At the PBE level, hcp titanium (biaxial ε∥ = -1.6%, (0001) plane) shows a density of states N(E) averaged over approximately EF ± 0.2 eV of 1.081 states/eV per atom, an avg. Fermi velocity vF of 2.699 10⁵ m/s, an energy relative to the unstrained structure of 5.849 meV/atom and a mean biaxial stress (tension positive) of -3.386 GPa.
According to PBEsol, TaMo (Cmmm, No. 65) (sheared by +1.2% between the [100] and [010] axes) has a density of states N(E) averaged over approximately EF ± 0.2 eV of 0.721 states/eV per atom and an avg. Fermi velocity vF of 6.492 10⁵ m/s.
According to vdW-DF-cx, Hf2CN (R-3m) has a density of states N(E) averaged over approximately EF ± 0.2 eV of 0.217 states/eV per atom and an avg. Fermi velocity vF of 9.357 10⁵ m/s.
At the PBE level, Ga2NP (P-6m2, No. 187) (remark: doubtful) shows a density of states N(E) averaged over approximately EF ± 0.2 eV of 0.076 states/eV per atom.